{"formula": "aluminum nitride (AlN)", "case": "complex of O on the N site and O on the N site (ON–ON), charge -1, spin 1/2, about C1 symmetry, nucleus: Al with 4 N at 1.87 to 1.90 Å, 3.2 Å from the atom with the most spin", "xc": "r2SCAN on HSE06 geometries", "remark": "this charge is never the stable one", "aluminum-27 nuclear quadrupole coupling eQV_zz/h [MHz]": 2.10, "spin density integrated over the atom's Voronoi cell [electrons]": 0.010}
{"formula": "alpha-Al2O3", "sg": "R-3c", "case": "Ag on Al's site, charge 0, spin 1, about C3 symmetry, nucleus: Al with 6 O at 1.86 to 1.99 Å, 2.72 Å from the atom with the most spin", "xc": "r2SCAN on HSE06 geometries", "aluminum-27 nuclear quadrupole coupling eQV_zz/h [MHz]": 3.08, "spin density integrated over the atom's Voronoi cell [electrons]": -0.004}